Compound & Space group & Case & Method & Remark & Result \\
\hline
amorphous InGaZnO4 & - & Zn atom (bonded to 4 O; to 5 O without the defect; 1.80 Å from the defect) at an O vacancy (charge 0; the missing O was bonded to 1 In and 3 Zn; nearest metals In at 1.6 Å, Zn at 1.8 Å, Zn at 2.2 Å, Zn at 2.6 Å and In at 3.2 Å) & HSE06 on r2SCAN geometries & such values missed their lab check; a learned potential made the glass & ⁶⁷Zn quadrupolar coupling constant C_Q -12.8 MHz \\
Zn & P6$_{3}$/mmc & (10$\bar{1}$1) coherent twin boundary, with an in-plane translation away from the ideal structure & PBEsol on r2SCAN geometries & not checked against measurements & planar fault energy 218 mJ/m² \\
substrate-free Hf$_{0.5}$Zr$_{0.5}$O$_{2}$ film 6 cation layers thick, cut parallel to the ($\bar{1}$11) plane of the monoclinic P21/c crystal & - & Hf and Zr in alternate planes, bare, doped with 2 Gd for Hf and 1 O vacancy per 44 Å² cell, dopants in the second cation layer & one-shot HSE06 on r2SCAN+rVV10 orbitals and geometries & not checked against measurements; includes a move of the O vacancy to the surface & E$_{sol}$ (from bixbyite Gd$_{2}$O$_{3}$, releasing m-HfO$_{2}$) 0.225 eV per Gd \\
In-Ga-Zn oxide (amorphous, 1:3:6 metal atomic ratio) & - & nearest metal to an H on metal at an O vacancy holding two H (charge 0) & LAK on r2SCAN geometries & such values missed their lab check; a learned potential made the glass; some sites include a lasting rearrangement of the glass & absolute ⁷¹Ga C_Q (mean of 4 sites where that metal is Ga) 22.9 MHz; smallest absolute ⁷¹Ga NQCC (C_Q) across 4 sites where that atom is Ga 14.5 MHz; maximum absolute ⁷¹Ga quadrupolar coupling constant C_Q among 4 sites where that atom is Ga 30.8 MHz; 1σ spread of the ⁷¹Ga NQCC (C_Q, absolute value) across 4 Ga-occupied sites 8.3 MHz \\
Al3Hf & I4/mmm & Hf on Al's site, site of multiplicity 4 and symmetry -4m2, D022 structure & PBEsol + dilute-defect thermodynamics with r2SCAN vibrations & not checked against measurements & base-10 logarithm of the equilibrium number of defects per lattice site at 400 °C in the stoichiometric compound -11.9; log₁₀ of the thermal-equilibrium defect concentration per lattice site at 400 °C for an 0.2 at.% Al excess -22.0; log₁₀ of the thermal-equilibrium defect concentration per lattice site at 400 °C for an 0.2 at.% Hf excess -5.7 \\
α-cristobalite SiO$_{2}$(101) with a single-silanol density of 4.9 nm⁻² & - & band of the Hf-N stretch of N bonded to two C and Hf (mixed with the rock of CH3 bonded to N; the 2nd highest in wavenumber of 3 such; one mode per cell) at the reacting site after the step O-H* + Hf(NEtMe)4 → O-Hf(NEtMe)3* + HNEtMe, computational cell 1.6 nm² in area & r2SCAN+rVV10 & not checked against measurements; the product may have lower forms & IR band intensity per simulation cell (electric field along the surface normal) 2.0 km/mol \\
sandwich of non-crystalline ZrO$_{2}$ between TiN(001) slabs (oxygen content raised by 5.2 atoms per nm²) & - & O atom (bonded to 2 Zr at 1.91 to 2.00 Å with an angle of 160°; 4.3 Å into the amorphous ZrO2 from the electrode's outer plane) in a stack & r²SCAN & one small model of the interface & q$_{Bader}$(O) in the ground state -1.23 e; core-hole-induced increase in on-site electron occupation for bands within about 1 eV of E$_{F}$ 0.00 \\
β-Si3N4(0001) with 6.0 OH and 6.0 NH per nm², carrying the product of Ru(dmbd)(CO)3 → Ru(dmbd)(CO)2* + CO & - & reaction Ru(dmbd)(CO)2* + H2 → Ru(dmbd)(CO)2(H2) (which leaves the surface), 1.50 nm² supercell, gas pressure 10 Pa & transition-state theory on ωB97M-V//r2SCAN+rVV10 & not checked against measurements; the saddle may be that of another motion; the slab has a lower form & log10 of the net rate per site in s⁻¹ at 150 °C, ignoring competing reactions -0.8; log10 of the net rate per site in s⁻¹ at 250 °C, ignoring competing reactions 0.3; log10 of the net rate per site in s⁻¹ at 350 °C, ignoring competing reactions 1.0; log10 of the net rate per site in s⁻¹ at 450 °C, ignoring competing reactions 1.5 \\
vapor-phase ligand metathesis of SiCl$_{4}$ with Zn(C$_{2}$H$_{5}$)$_{2}$ giving SiCl$_{3}$CH$_{2}$CH$_{3}$ and Zn(C$_{2}$H$_{5}$)Cl & - & - & r2SCAN-D4//ωB97X-D3(BJ) & not checked against measurements & enthalpy of reaction at 298 K -101.5 kJ mol⁻¹ \\
gaseous Ru(O2CH)3 & - & name: tris(formato)ruthenium & ωB97X-D3(BJ) & - & ZPVE 2.029 eV \\
surface-bound Mo(PF$_{3}$) on silicon-terminated tetragonal MoSi$_{2}$(112) & - & - & rev-vdW-DF2 & - & q$_{Bader}$(ads) -0.03 e; work function change upon adsorption at one adsorbate per 1.24 nm² 0.25 eV; top harmonic vibrational frequency of the adsorbed species 806 cm⁻¹ \\
MnP-type NiSi with Mn substituted on Ni sites at the (101) twin boundary & - & 1 solute atom per 1.01 nm² & r²SCAN & not checked against measurements; the fracture surfaces are metastable & Rice-Wang strengthening energy per solute atom (positive = strengthening, negative = embrittling), solute left at its as-cleaved site -0.59 eV; segregation-induced change in ideal work of fracture per unit area, solute staying at its as-cleaved site -0.09 J/m2; energy to transfer the solute from a substitutional site in bulk NiSi to the free-surface site where cleavage leaves it -0.63 eV \\
Si-terminated C49-TiSi$_{2}$(021) (lattice parameters a < c < b) covered with atomic nitrogen & - & slab area 1.36 × 10⁻¹⁴ cm² per cell & rev-vdW-DF2 & - & electron work function at a surface coverage of 0.7 nm⁻² 4.86 eV; Bader net charge per adsorbed species (mean) at 0.7/nm² -2.10 e; electron work function at a surface coverage of 2.2 nm⁻² 4.69 eV; Bader net charge per adsorbed species (mean) at 2.2/nm² -2.11 e; electron work function at a surface coverage of 3.7 nm⁻² 4.58 eV; Bader net charge per adsorbed species (mean) at 3.7/nm² -2.11 e \\
charge-compensated Sc-doped tetragonal HfO$_{2}$ (P42/nmc) with Sc on 6.25% of cation sites and vacancies on 1.56% of O sites & - & in-plane lattice fixed to the polar phase's (111) plane at -3% biaxial strain, most stable orientation of this phase, one Hf$_{30}$Sc$_{2}$O$_{63}$ special quasirandom structure & r2SCAN+rVV10 & the tetragonal cell is distorted, and is tetragonal only on average & Sc effective coordination number 6.1; average bond distance of Sc to its bonded neighbors 2.157 Å; Hf effective coordination number 6.4; average bond distance of Hf to its bonded neighbors 2.121 Å; O effective coordination number 3.3; average bond distance of O to its bonded neighbors 2.125 Å \\
abstraction reaction Zn(CH$_{3}$)$_{2}$ + OH → Zn(CH$_{2}$)(CH$_{3}$) + H$_{2}$O in the gas phase & - & - & ωB97M-V//ωB97X-D3(BJ) & - & Eckart tunneling correction factor for the highest transition state at 100 °C 1; Eckart tunneling correction factor for the highest transition state at 200 °C 1; Eckart tunneling correction factor for the highest transition state at 300 °C 1; Eckart tunneling correction factor for the highest transition state at 400 °C 1 \\
bare MgO(100) & - & reaction Mg* + SnCl4(g) → [1 Sn in Mg's place, with 2 Cl adsorbed]* + MgCl2(g) at a top Mg atom (originally bonded to 5 O), 1.41 nm² cell & rev-vdW-DF2//r2SCAN+rVV10 & not checked against measurements & energy change of the conversion reaction 0.32 eV \\